Computed values

DD-r2SCAN predicts that a Ti-for-Hf substitution adjacent to Si on the Hf site in hafnon (hafnium orthosilicate) (most stable configuration of each charge state) (remark: not checked against measurements) has an acceptor ionization energy (0/-) of 4.18 eV, a linear pressure coefficient of ε(0/-1) − E_VBM of 34 meV/GPa and a ∂(E_CBM − ε(0/-1))/∂P of -10 meV/GPa.